| crystal | symmetry | functional | largest altermagnetic splitting [eV] | mean altermagnetic splitting [eV] | lead of the best altermagnetic order over the best other [meV per magnetic atom] |
|---|---|---|---|---|---|
| RbCuCoF6 | No. 9 | r2SCAN+U | 0.29 | 0.086 | 35.3 |
| Cs2Cr2Cl5F | No. 9 | r2SCAN+U | 0.21 | 0.048 | 9.7 |
| Co(OH)F | No. 31 | r2SCAN+rVV10 | 0.20 | 0.021 | 8.5 |
| CoF3 | No. 62 | r2SCAN+U | 0.11 | 0.010 | 16.9 |
| MnInBr3 | Pnma | r2SCAN+U+rVV10 | 0.09 | 0.008 | 0.1 |
| NiFeO(PO4) | No. 15 | r2SCAN | 0.42 | 0.074 | 28.6 |
| CoBr2 | Pnnm | r2SCAN+U | 0.30 | 0.052 | 11.4 |
| CsCrBr3 | C2/c | r2SCAN+rVV10 | 0.15 | 0.051 | 0.0 |
| CoFeO(AsO4) | No. 15 | r2SCAN+U | 0.49 | 0.070 | 50.4 |
| Na4Fe2BeAs4 | I-42m | r2SCAN+rVV10 | 0.92 | 0.148 | 7.5 |
| CsReCl4 | No. 140 | r2SCAN+rVV10 | 0.12 | 0.027 | 0.5 |
| Zn4Ni3O8 | I4/mmm | r2SCAN+U | 0.30 | 0.018 | 28.6 |
| MnTeO3 | No. 62 | r2SCAN+U | 0.21 | 0.020 | 2.8 |
| MgMnTe2 | No. 58 | r2SCAN+rVV10 | 0.49 | 0.110 | 18.5 |
| trirutile LiFe2F6 | No. 102 | r2SCAN+U | 0.02 | 0.007 | 2.6 |
| CsReF4 | No. 140 | r2SCAN+rVV10 | 0.09 | 0.019 | 0.0 |
| FeS | No. 150 | r2SCAN | 0.60 | 0.059 | 68.5 |
| NaAgMnTe2 | Fdd2 | r2SCAN | 0.33 | 0.075 | 17.1 |
| Sr3Ca3Mn4O14 | No. 8 | r2SCAN | 0.08 | 0.008 | 0.0 |
| AgMnF3 | Pnma | r2SCAN | 0.02 | 0.003 | 13.1 |
| Ni2MnCl6 | Pnnm | r2SCAN+U+rVV10 | 0.30 | 0.050 | 13.5 |
| NaCu2H3S2O10 | C2/m | r2SCAN | 0.17 | 0.033 | 0.2 |
| MnTaO3F | No. 7 | r2SCAN+U | 0.17 | 0.061 | 1.1 |
| Co3PdF12 | No. 15 | r2SCAN+U | 0.56 | 0.208 | 14.9 |